Formula & Symmetry & System & Method & Remark & Result \\
\hline
HfFe2B2 & I4/mmm & +1.5% biaxial strain parallel to (001) & PBEsol & doubtful & strain energy 7.327 meV per atom \\
Tl2NbO3F & I4mm & uniaxial strain ∥ [100]: -0.5% & PBEsol & - & strain energy 0.232 meV per atom; uniaxial stress (tension positive) -0.737 GPa \\
Sc5Pt4Li & P4/mmm & -0.8% biaxial strain parallel to (001) & PBEsol & doubtful & strain energy 1.832 meV per atom \\
Nb2Sn3Ge & Fdd2 & uniaxial strain ∥ [001]: +2.4% & PET-MAD-S 1.6 (machine-learned potential) & - & strain energy 2.762 meV per atom; uniaxial stress (tension positive) 2.224 GPa \\
Cu2HgSnTe4 & I-42m & uniaxially strained by +2.4% along [001], zero transverse strain & r2SCAN & - & strain energy 3.254 meV per atom; uniaxial stress (tension positive) 1.511 GPa \\
Hf2Ga3 & Cmcm & uniaxially strained by +1.5% along [010], zero transverse strain & PBEsol & doubtful & strain energy 2.675 meV per atom \\
PdIn2F5 & P4/mmm & +1% biaxial strain parallel to (001) & PET-OMat-S (machine-learned potential) & - & strain energy 0.410 meV per atom; mean biaxial stress (tension positive) 0.323 GPa \\
CuAu-ordered CuInS2 & - & +0.8% biaxial strain parallel to (001) & PET-OMAD-S (machine-learned potential) & - & strain energy 0.577 meV per atom; mean biaxial stress (tension positive) 0.554 GPa \\
Cu2HgTiS4 & I-42m & uniaxially strained by +2.25% along [100], zero transverse strain & PBEsol & - & strain energy 2.686 meV per atom; uniaxial stress (tension positive) 2.128 GPa \\
Cs3NbO4 & Imm2 & +1.5% (001) biaxial strain, out-of-plane dimension fixed & PET-OMAD-S (machine-learned potential) & - & strain energy 1.637 meV per atom; mean biaxial stress (tension positive) 0.664 GPa \\
double perovskite Sr2AlNbO6 & - & +1.5% biaxial strain parallel to (111) & r2SCAN & - & strain energy 6.453 meV per atom; mean biaxial stress (tension positive) 5.713 GPa \\
Pb4Sn2S3Se3 & Cm & -1.5% biaxial strain parallel to (100) & PET-OMAD-S (machine-learned potential) & - & strain energy 1.987 meV per atom; mean biaxial stress (tension positive) -0.787 GPa \\
BaCrO4 & I4_1/a & uniaxial strain ∥ [100]: -1.5% & PBEsol & - & strain energy 0.375 meV per atom; uniaxial stress (tension positive) -0.401 GPa \\
Sr4Li3AgTe4F4 & I-42m & uniaxially strained by -3% along [110], zero transverse strain & r2SCAN & - & strain energy 6.369 meV per atom; uniaxial stress (tension positive) -2.920 GPa \\
CuInSn2O6 & R3 & uniaxial strain ∥ [11-20]: +1% & vdW-DF-cx & - & strain energy 0.689 meV per atom; uniaxial stress (tension positive) 1.695 GPa \\
HfSe3 & P2_1/m & uniaxial strain ∥ [100]: +1% & r²SCAN+D3(BJ) & - & strain energy 0.647 meV per atom; uniaxial stress (tension positive) 0.949 GPa \\